Computed values

crystal, case, functional, ionization potential (IP) [eV]
H2MgO2, 2D sheet, rSCAN, 4.88